Computed values

Q: What does DFT-LDA give for MnZnF4 in Pnc2 (remark: not the ground state)?
A: The largest spin moment on one atom is 4.864 μB.

Q: What does r²SCAN+SOC give for the neutral copper self-interstitial (Cu_i) in Au8CuIn2 in Immm (33-atom simulation cell)?
A: The density of states within about 0.4 eV of the Fermi level is 0.312 states/eV per atom.

Q: What does MACE-MPA-0 (machine-learned potential) give for a neutral Au vacancy in YAuBi2 in P4/mmm (32-atom cell, from the pure elements)?
A: The defect formation energy is 0.62 eV.

Task: estimate the r2SCAN meta-GGA result for the (110) surface plane of Sc2NiAg in P4/mmm (thickness t = 4.5 Å).
Answer: theoretical band gap 0.00 eV

Task: estimate the r²SCAN+D3(BJ)-ATM result for the (10-10) surface plane of LiSnS2 in R-3m (thickness t = 5.4 Å).
Answer: surface energy 0.51 J/m2

Task: estimate the PBEsol+DMFT result for calcium ruthenium trioxide (CaRuO3) in R-3c.
Answer: largest lasting moment of a d shell in the paramagnet 1.175 μB, largest instantaneous moment of a d shell 1.847 μB and mass enhancement of the quasiparticles 2.482

Task: estimate the r2SCAN meta-GGA result for a neutral aluminum vacancy (V_Al) in Ti2CoAl in I4/mmm (32-atom simulation cell) (remark: doubtful).
Answer: mean outward shift of the defect site's first shell of neighbours -0.007 Å and largest shift of a host atom 0.102 Å

Q: What does HISS+SOC give for the (100) surface plane of CsNaHgTe2 in I-4m2 (thickness t = 11.9 Å)?
A: The theoretical smallest direct gap is 1.361 eV.

Task: estimate the DFT (PBEsol) result for substitutional magnesium on the vanadium site (Mg_V) in paramontroseite vanadium(IV) oxide in Pnma (1 out of 8).
Answer: density of states within about 0.4 eV of the Fermi level 0.462 states/eV per atom, spin polarisation near the Fermi level 67.03 %, net spin moment of the cell 5 μB and largest spin moment on one atom 0.846 μB

Q: What does r²SCAN+SOC give for a neutral N interstitial in Ru2PtAl3 in Cmmm (24-atom cell, from the pure elements) (remark: doubtful: it includes the strain energy of another functional's geometry)?
A: The defect formation energy is 1.68 eV.

Q: What does r2SCAN meta-GGA give for Li3SmBi2 in P-3m1?
A: The net moment is 0.89 μB/atom.

Q: What does r2SCAN meta-GGA give for Sr2AlGeAs in P21/m?
A: The mean electron mass is 0.41 m_e.

Task: estimate the DFT (PBEsol) result for the (001) surface plane of Ta2WGe3Si3 in C2 (thickness t = 13.2 Å).
Answer: work function 4.21 eV

Task: estimate the r2SCAN meta-GGA result for Cr2Pt6B in Fm-3m (remark: doubtful).
Answer: density of states within about 0.2 eV of the Fermi level 0.792 states/eV per atom

Task: estimate the DFT (PBEsol) result for Hf6CN in P-31c.
Answer: energy of formation -0.73 eV/atom

Q: What does r²SCAN+SOC give for the (010) surface of La3Al3Si in Imm2 (4.4 Å film)?
A: The density of states within about 0.2 eV of the Fermi level is 0.734 states/eV per atom.

Task: estimate the DFT (PBEsol) result for a neutral oxygen vacancy (V_O) (site 2 of 2) in sodium iodate (NaIO3) in Pnma (40-atom supercell, referenced to the pure elements) (remark: doubtful: two programs disagree under PBEsol).
Answer: defect formation energy 1.78 eV

Task: estimate the DFT (PBEsol) result for a neutral niobium-on-zinc antisite defect (Nb_Zn) in NbRh2Zn in I4/mmm (32-atom supercell, referenced to the pure elements).
Answer: defect formation energy 0.93 eV

Q: What does PBEsol+DMFT give for substitutional tin on the cobalt site (Sn_Co) in L12 CoPt3 (1 out of 8)?
A: The largest lasting moment of a d shell in the paramagnet is 1.780 μB and the largest instantaneous moment of a d shell is 1.983 μB.

Task: estimate the DFT (PBEsol) result for substitutional indium on the cadmium site (In_Cd) in cubic cadmium(II) selenide in F-43m (1 out of 16).
Answer: lattice constant a 6.112 Å, mean distance from the doped site to its 4 nearest neighbours 2.698 Å and change in volume per atom 1.103 %

Task: estimate the HSE06 hybrid DFT result for a sheet of PbSnS2 in P21/c (3 layers).
Answer: theoretical band gap 1.73 eV
Experimentally, bulk PbSnS2 (Pnma) has an optical gap of 1.05 eV.

Task: estimate the r2SCAN meta-GGA result for the (001) surface of LaRhGe in C2/m (5.2 Å film).
Answer: density of states within about 0.2 eV of the Fermi level 0.764 states/eV per atom

Q: What does HSE06 hybrid DFT give for the (101) surface of LaTaO4 in I41/a (14.6 Å film)?
A: The ionization energy is 6.16 eV.

Task: estimate the r²SCAN+D3(BJ) result for ordered GaSb0.875P0.125 in P3m1 (remark: doubtful: the gap is so narrow that the bands may be crossed or inverted).
Answer: theoretical band gap 0.12 eV

Q: What does DFT (PBEsol) give for the (010) surface plane of Na3Sr2CaSb2Bi in Amm2 (thickness t = 20.9 Å)?
A: The electron affinity is 2.31 eV.

Q: What does r2SCAN meta-GGA give for a neutral P interstitial in YbP in Fm-3m (32-atom cell, Yb-rich) (remark: doubtful)?
A: The defect formation energy is 2.65 eV.

Task: estimate the r2SCAN meta-GGA result for the (11-20) surface of Zr4AuGaN2 in P-6m2 (8.1 Å film).
Answer: density of states within about 0.2 eV of the Fermi level 0.580 states/eV per atom

Task: estimate the r²SCAN-L result for a neutral aluminum-on-calcium antisite defect (Al_Ca) (18-fold site) in Ca2Al3Si4 in P21 (36-atom supercell, referenced to the pure elements) (remark: doubtful: it includes the strain energy of another functional's geometry).
Answer: defect formation energy 2.08 eV

Q: What does rVV10 give for a neutral tungsten vacancy (V_W) in NbWS4 in P1 (36-atom supercell, referenced to the pure elements)?
A: The defect formation energy is 5.23 eV.

Task: estimate the DFT (PBEsol) result for the (11-20) surface plane of In3GaAsSb3 in R3m (thickness t = 4.5 Å).
Answer: electron affinity 3.77 eV

Q: What does MACE-MPA-0 (machine-learned potential) give for ZrRu2Ge2 in I4/mmm?
A: The volume is 17.1 Å³/atom.

Q: What does r2SCAN meta-GGA give for the (11-20) surface plane of ScZnIn in P63mc (thickness t = 8.9 Å)?
A: The theoretical band gap is 0.00 eV.